Calculated properties

Q: What does transition-state theory on rev-vdW-DF2//r2SCAN+rVV10 give for the reaction O-H* + HfCl4 → O-HfCl3* + HCl (first ligand exchange) on α-quartz SiO2(10-10) with 7.6 vicinal silanols per nm² (surface cell area 1.31 nm²) (remark: r2SCAN+rVV10 missed its lab check on barriers; a lower path may exist)?
A: The log10 of the reaction rate per free site in s⁻¹ from the gas at 1 Torr and 100 °C is 2.6, the log10 of the reaction rate per free site in s⁻¹ from the gas at 1 Torr and 200 °C is 2.4, the log10 of the reaction rate per free site in s⁻¹ from the gas at 1 Torr and 300 °C is 2.3, the log10 of the reaction rate per free site in s⁻¹ from the gas at 1 Torr and 400 °C is 2.2, the log10 k (s⁻¹) for barrier crossing from the adsorbed state, 100 °C is 4.8 and the log10 k (s⁻¹) for barrier crossing from the adsorbed state, 200 °C is 6.7.

Task: estimate the transition-state theory on rev-vdW-DF2//r2SCAN+rVV10 result for the ligand transfer F* + BCl3 → Cl* + BFCl2, which hands Cl to a top Hf atom (originally bonded to 5 F and 3 O; already with 2 Cl in place of as many F; already 2.8 Å from its original site) on fluorinated monoclinic HfO2(-111), with 18.3 F per nm² (1.31 nm² cell) (remark: r2SCAN+rVV10 missed its lab check on barriers; a higher saddle may lie on the way; other bonds change too; the products lie above the transition state; the saddle covers only a later part of the step; the starting surface has a lower form; the surface is metastable, as it has a lower form).
Answer: log10 of the reaction rate per free site (s⁻¹) from the gas at 1 Torr and 150 °C 3.9, log10 of the reaction rate per free site (s⁻¹) from the gas at 1 Torr and 250 °C 3.4, log10 of the reaction rate per free site (s⁻¹) from the gas at 1 Torr and 350 °C 3.0, log10 k (k in s⁻¹) at 150 °C, starting from the adsorbed state 11.4, log10 k (k in s⁻¹) at 250 °C, starting from the adsorbed state 11.7 and log10 k (k in s⁻¹) at 350 °C, starting from the adsorbed state 11.9

Task: estimate the transition-state theory on rev-vdW-DF2//r2SCAN+rVV10 result for the reaction Si2H6(g) → Si2H5* + H* (dissociative adsorption) at the two atoms of one dimer (bare Si and bare Si) on clean strained Si(001)-(2×1), ε∥ = +1.5% (surface cell area 2.44 nm²) (remark: r2SCAN+rVV10 missed its lab check on barriers).
Answer: log10 of the reaction rate per free site in s⁻¹ from the gas at 1 Torr and 400 °C 3.5, log10 of the reaction rate per free site in s⁻¹ from the gas at 1 Torr and 600 °C 3.0, log10 of the reaction rate per free site in s⁻¹ from the gas at 1 Torr and 800 °C 2.7, log10 of the reaction rate per free site in s⁻¹ from the gas at 1 Torr and 1000 °C 2.6, log10 k (s⁻¹) for barrier crossing from the adsorbed state, 400 °C 10.0 and log10 k (s⁻¹) for barrier crossing from the adsorbed state, 600 °C 10.4

Task: estimate the transition-state theory on HSE06-D3(BJ)//r2SCAN+rVV10 result for the ligand transfer F* + TiCl4 → Cl* + TiFCl3, which hands Cl to a top Al atom (originally bonded to 6 F) on α-AlF₃(011̄2), six-coordinated site (surface unit cell of 1.92 nm²) (remark: r2SCAN+rVV10 missed its lab check on barriers; a higher saddle may lie on the way; a lower path may exist; the products lie above the transition state).
Answer: log10 of the reaction rate per free site (s⁻¹) from the gas at 1 Torr and 350 °C 1.2, log10 k (k in s⁻¹) at 150 °C, starting from the adsorbed state -2.6, log10 k (k in s⁻¹) at 250 °C, starting from the adsorbed state 0.6 and log10 k (k in s⁻¹) at 350 °C, starting from the adsorbed state 2.7

Q: What does transition-state theory on r2SCAN+rVV10 give for the reaction Si2H6(g) → SiH3* + SiH3* (dissociative adsorption; the two halves go to the two atoms of one dimer) at whichever two nearby dimer atoms give the lowest path (bare Si and bare Si) on clean Ge(001)-2×1, with its top layer of Si (2.56 nm² cell) (remark: this method missed its lab check on barriers; a lower path may exist)?
A: The log10 of the reaction rate per free site in s⁻¹ from the gas at 1 Torr and 300 °C is 0.9, the log10 of the reaction rate per free site in s⁻¹ from the gas at 1 Torr and 400 °C is 1.1, the log10 of the reaction rate per free site in s⁻¹ from the gas at 1 Torr and 500 °C is 1.2, the log10 k (s⁻¹) for barrier crossing from the adsorbed state, 300 °C is 6.7, the log10 k (s⁻¹) for barrier crossing from the adsorbed state, 400 °C is 7.6 and the log10 k (s⁻¹) for barrier crossing from the adsorbed state, 500 °C is 8.2.

Q: What does transition-state theory on HSE06-D3(BJ)//r2SCAN+rVV10 with a CCSD(T) cluster correction give for the reaction SiH3CH3(g) → SiH2CH3* + H* (dissociative adsorption) at two bonded surface atoms (bare Ge and bare Ge) on H/Ge(110) surface, H-covered everywhere but the reaction site (surface cell area 1.36 nm²) (remark: r2SCAN+rVV10 missed its lab check on barriers)?
A: The log10 of the reaction rate per free site in s⁻¹ from the gas at 1 Torr and 300 °C is -2.4, the log10 of the reaction rate per free site in s⁻¹ from the gas at 1 Torr and 400 °C is -1.7, the log10 of the reaction rate per free site in s⁻¹ from the gas at 1 Torr and 500 °C is -1.2, the log10 k (s⁻¹) for barrier crossing from the adsorbed state, 300 °C is 4.7, the log10 k (s⁻¹) for barrier crossing from the adsorbed state, 400 °C is 5.8 and the log10 k (s⁻¹) for barrier crossing from the adsorbed state, 500 °C is 6.6.

Task: estimate the transition-state theory on HSE06-D3(BJ)//r2SCAN+rVV10 result for the etch step (*N)SnF3 + H2O(g) → *NH + SnF3(OH)(g) (H2O breaking the last Sn-N back bond; once the site has reacted with 2 HF; Sn in place of the reacting Si atom; the site also has a dative bond to *NH; the site also has a dative bond to *NH2) on NH₂/NH-terminated β-Si₃N₄(0001) (6.0 NH₂/nm², 6.0 NH/nm²) (1.50 nm² supercell) (remark: r2SCAN+rVV10 missed its lab check on barriers; the products lie above the transition state).
Answer: log10 of the reaction rate per free site in s⁻¹ from the gas phase at 1 Torr and 25 °C -14.4, log10 of the reaction rate per free site in s⁻¹ from the gas phase at 1 Torr and 250 °C -7.4, log10 of the reaction rate per free site in s⁻¹ from the gas phase at 1 Torr and 600 °C -3.5, log₁₀ of the surface reaction rate constant k (s⁻¹) from the adsorbed state at 25 °C -12.1, log₁₀ of the surface reaction rate constant k (s⁻¹) from the adsorbed state at 250 °C -1.7 and log₁₀ of the surface reaction rate constant k (s⁻¹) from the adsorbed state at 600 °C 3.8

Task: estimate the transition-state theory on rev-vdW-DF2//r2SCAN+rVV10 result for the etch step PF3(g) → F (on 1 Al) + PF2 (on 1 Al and 1 O) (PF3 breaking its P-F bond) on bare α-Al2O3(0001) (1.37 nm² cell) (remark: not checked against measurements).
Answer: log10 of the reaction rate per free site in s⁻¹ from the gas phase at 1 Torr and 600 °C 3.5, log₁₀ of the surface reaction rate constant k (s⁻¹) from the adsorbed state at 25 °C 8.7, log₁₀ of the surface reaction rate constant k (s⁻¹) from the adsorbed state at 250 °C 10.0 and log₁₀ of the surface reaction rate constant k (s⁻¹) from the adsorbed state at 600 °C 10.7

Q: What does transition-state theory on HSE06-D3(BJ)//r2SCAN+rVV10 give for the ligand transfer O* + SO2Cl2 → O-SO2Cl* + Cl*, which hands Cl to a top Ti atom (originally bonded to 5 O) on clean anatase TiO₂ (101) slab (surface unit cell of 1.55 nm²) (remark: not checked against measurements)?
A: The log10 of the reaction rate per free site (s⁻¹) from the gas at 1 Torr and 150 °C is -5.0, the log10 of the reaction rate per free site (s⁻¹) from the gas at 1 Torr and 250 °C is -4.0, the log10 of the reaction rate per free site (s⁻¹) from the gas at 1 Torr and 350 °C is -3.3, the log10 k (k in s⁻¹) at 150 °C, starting from the adsorbed state is -2.0, the log10 k (k in s⁻¹) at 250 °C, starting from the adsorbed state is 0.6 and the log10 k (k in s⁻¹) at 350 °C, starting from the adsorbed state is 2.4.

Task: estimate the transition-state theory on r2SCAN+rVV10 result for the reaction O-Ga(NMe2)2* + H2O → O-Ga(NMe2)(OH)* + HNMe2 (co-reactant's ligand exchange; following O-H* + Ga(NMe2)3 → O-Ga(NMe2)2* + HNMe2; the grafted Ga is bonded to one O and one OH of the surface) on amorphous InGaZnO4 with 6.9 OH per nm² (1.16 nm² cell) (remark: this method missed its lab check on barriers; a higher saddle may lie on the way; a lower path may exist; one patch of a glass that a learned potential made).
Answer: log10 of the reaction rate per free site in s⁻¹ from the gas at 1 Torr and 100 °C 2.8, log10 of the reaction rate per free site in s⁻¹ from the gas at 1 Torr and 200 °C 2.8, log10 of the reaction rate per free site in s⁻¹ from the gas at 1 Torr and 300 °C 2.8, log10 of the reaction rate per free site in s⁻¹ from the gas at 1 Torr and 400 °C 2.8, log10 k (s⁻¹) for barrier crossing from the adsorbed state, 100 °C 4.9 and log10 k (s⁻¹) for barrier crossing from the adsorbed state, 200 °C 6.6

Task: estimate the transition-state theory on rev-vdW-DF2//r2SCAN+rVV10 result for the reaction SiHCl3(g) → SiHCl2* + Cl* (dissociative adsorption) at the two atoms of one dimer (bare Si and bare Si) on otherwise H-covered Si(001)-2×1, with one C atom in the nearest like top site that isn't bonded to the site (2.36 nm² cell) (remark: r2SCAN+rVV10 missed its lab check on barriers).
Answer: log10 of the reaction rate per free site in s⁻¹ from the gas at 1 Torr and 400 °C 1.9, log10 of the reaction rate per free site in s⁻¹ from the gas at 1 Torr and 600 °C 1.8, log10 of the reaction rate per free site in s⁻¹ from the gas at 1 Torr and 800 °C 1.8, log10 of the reaction rate per free site in s⁻¹ from the gas at 1 Torr and 1000 °C 1.8, log10 k (s⁻¹) for barrier crossing from the adsorbed state, 400 °C 9.9 and log10 k (s⁻¹) for barrier crossing from the adsorbed state, 600 °C 10.4

Q: What does transition-state theory on HSE06-D3(BJ)//r2SCAN+rVV10 give for the reaction O-GaEt2* + H2O → O-GaEt(OH)* + C2H6 (co-reactant's ligand exchange; following O-H* + GaEt3 → O-GaEt2* + C2H6; the grafted Ga is bonded to one O and one OH of the surface) on hydroxylated β-Ga₂O₃(010) with a terminal-OH coverage of 5.8 per nm² and a bridging-OH coverage of 5.8 per nm² (surface cell area 1.37 nm²) (remark: r2SCAN+rVV10 missed its lab check on barriers; a higher saddle may lie on the way; a lower path may exist; the barrier may be largely the molecule's release from another site)?
A: The log10 of the reaction rate per free site in s⁻¹ from the gas at 1 Torr and 100 °C is -7.0, the log10 of the reaction rate per free site in s⁻¹ from the gas at 1 Torr and 200 °C is -5.1, the log10 of the reaction rate per free site in s⁻¹ from the gas at 1 Torr and 300 °C is -3.9, the log10 of the reaction rate per free site in s⁻¹ from the gas at 1 Torr and 400 °C is -3.0, the log10 k (s⁻¹) for barrier crossing from the adsorbed state, 100 °C is -5.3 and the log10 k (s⁻¹) for barrier crossing from the adsorbed state, 200 °C is -1.5.